Simulation summary

At the PBEsol level, ScInN2 (R-3m) (under +1.6% of biaxial strain in the (0001) plane ({111} on the underlying cubic axes)) shows a cell length a of 3.300 Å and a unit-cell parameter c of 15.41 Å. According to r2SCAN, K4Ag2SbAs (No. 38) (remark: doubtful: it includes the strain energy of another functional's geometry) has an E_f of -0.5 eV/atom. At the GFN1-xTB (tight binding) level, B4PN3 (P-43m) shows a bulk modulus of 293 GPa. At the PBE level, a thin film exposing the (10-10) face of TaN (tantalum mononitride) (thickness of about 8 Å, with substitution of the outermost Ta by V) shows an average nearest-neighbour interatomic distance of 2.049 Å, a vertical distance between the top and bottom atoms of 5.301 Å and a first-neighbor distance from a substitutional site to the film's host atoms of 1.978 Å. According to LDA, the (001) perovskite YTiO3 surface (t_film = 10.4 Å) has an average nearest-neighbour interatomic distance of 1.999 Å, an extent of the slab's atomic coordinates along the surface normal of 9.348 Å and a minimum nearest-neighbour distance of 1.838 Å. According to WC, Ni2B (dinickel boride) (No. 140) has an electronic density of states near the Fermi level (within about 0.4 eV) of 0.666 states/eV per atom. According to LDA, the (010) CoNiSi2 surface (No. 31) (t_film = 10.3 Å) has an electronic density of states near the Fermi level (within about 0.2 eV) of 0.685 states/eV per atom. According to PBEsol, the (11-20) surface plane of Al2O3 (aluminum oxide) (No. 148) (t_film = 4.8 Å) has an E_surf of 1.6 J/m2. In the lab, Al2O3 (phase not stated) shows a mean surface energy of 0.905 J/m² (face).